First-principles data

A surface Si atom (bonded to 3 Si, and to Al of the adsorbate; 0.3 Å below the adsorbate-free surface's top heavy atom) beside reacted AlMeCl2 (split into AlCl2 (on Si) and CH3 (on Si)) on bare Si(100), with buckled dimers (p(2×2)) (coverage 0.85 per nm²) was studied in r2SCAN+rVV10 (remark: other products may be lower), where its length of the shortest silicon–silicon bond equals 2.35 Å, its largest bonded Si–Si distance equals 2.42 Å and its substrate–adsorbate bond distance d(Si–Al) equals 2.39 Å.